{"formula": "Li2AgSn", "sg": "F-43m", "xc": "PBEsol", "bulk modulus K [GPa]": 54}
{"formula": "NbVPd₈", "sg": "Cmmm", "xc": "PET-OMat-S (machine-learned potential)", "remark": "without LO-TO splitting", "ω_max(Γ) [1/cm]": 239}
{"formula": "NbVO₅", "sg": "Pmn2₁", "case": "+1.6% (001) biaxial strain", "xc": "PBEsol", "lowest zone-center optical phonon frequency (negative if imaginary) [1/cm]": -47.95, "orientationally averaged electronic relative permittivity ε_r,∞": 5.475, "orientationally averaged refractive index in the long-wavelength limit": 2.340}
{"formula": "Ba2ZnH6", "sg": "P-3m1", "xc": "PBEsol", "lowest zone-center optical phonon frequency (negative if imaginary) [1/cm]": 99.88, "orientationally averaged electronic relative permittivity ε_r,∞": 6.273, "orientationally averaged refractive index in the long-wavelength limit": 2.505, "refractive index difference n_e − n_o": -0.083}
{"formula": "Ni₂AuSn", "sg": "I4/mmm", "xc": "HSE06", "remark": "doubtful: it includes the strain energy of another functional's geometry", "formation energy from the elements [eV per atom]": -0.11}
{"formula": "In₂AlN₂P", "sg": "P3m1", "xc": "PET-OMat-S (machine-learned potential)", "lowest zone-center optical phonon frequency (negative if imaginary) [1/cm]": 33.49}
{"formula": "Ca₄Fe", "sg": "Pm3̄m", "xc": "HISS", "volume per atom [Å³/atom]": 38.6}
{"formula": "wolframite-type gallium orthotantalate", "case": "(001) biaxial strain, ε_∥ = +2.4%, ε_⊥ = 0", "xc": "MACE-MPA-0+D3(BJ) (machine-learned potential)", "lowest zone-center optical phonon frequency (negative if imaginary) [1/cm]": 94.91}